DFT results

With HSE, we obtain for the Zr vacancy ($\mathrm{V_{Zr}}$) in monoclinic zirconium dioxide (charge -3, spin 1/2, about C1 symmetry, nucleus: Zr with 7 O at 1.92 to 2.32 Å, 2.12 Å from the atom with the most spin) (remark: this charge is never the stable one; the isotropic part is numerically unsure by about 3 MHz; the isotropic part lacks core polarization) a smallest-magnitude principal value of the ⁹¹Zr hyperfine tensor of 7.92 MHz, an A(⁹¹Zr) principal value (middle in magnitude) of 11.5 MHz and a zirconium-91 principal hyperfine coupling (largest in magnitude) of 12.7 MHz.